Calculated properties

Within r2SCAN+rVV10, WMg3P4 (P-1, No. 2) is found to have a mean atomic volume of 20.0 A^3/atom. Hf2CaSrO6 (Pmn21, No. 31) was studied in r2SCAN, where its incompressibility equals 167 GPa. MoMgSb2 (Pmma, No. 51) was studied in r2SCAN+rVV10, where its computed band gap equals 0.00 eV. Within r2SCAN, chalcopyrite MgSiAs2 is found to have a net magnetization of 0.00 μ_B/atom. Mn11Nb2Hf6 (P-6m2, No. 187) was studied in r2SCAN, where its ΔE_f equals -0.10 eV per atom. SnBe2Ag2S5 (Cc, No. 9) was studied in r2SCAN+rVV10, where its ρ equals 4.43 g/cm3, its formation energy ΔE_cp relative to the most competing phases equals 69 meV/atom and its cohesion energy equals 3.92 eV per atom. Ba11Fe6O38As8 (C2, No. 5) was studied in r2SCAN, where its ΔE_f equals -2.21 eV per atom. Within r2SCAN+rVV10, Mo6TiSe8 (P-1, No. 2) is found to have a mean atomic volume of 20.4 A^3/atom. Within r2SCAN+rVV10, CaSb2Se3S (Pnma, No. 62) (spin polarization neglected) is found to have a ρ of 4.67 g/cm3 and a cohesion energy of 3.56 eV per atom. Cu4SO4Te (P1, No. 1) was studied in r2SCAN+rVV10 (remark: the magnetic order is undecided), where its net magnetization equals 0.00 μ_B/atom. Co8Sn (I4/mmm) was studied in r2SCAN, where its net magnetization equals 1.58 μ_B/atom. Gd4KH3Br8 (Pmm2, No. 25) was studied in r2SCAN, where its incompressibility equals 17 GPa. WGa2N4 (P3m1, No. 156) was studied in r2SCAN, where its ΔE_f equals -0.45 eV per atom. Fe10Ni7O24 (P3m1, No. 156) was studied in r2SCAN, where its incompressibility equals 175 GPa. RuMnMg2N4 (I-4m2, No. 119) was studied in r2SCAN, where its ΔE_f equals -0.46 eV per atom. spinel Cu2GeO4 (I41/amd, No. 141) was studied in r2SCAN+U, where its E(lowest collinear) − E(spin spiral) equals 0.0 meV per magnetic atom, its spin-spiral rotation angle per unit length equals 0 ° per nm and its angle away from parallel or antiparallel alignment for the spiral's nearest rotating spins equals 0.00 °.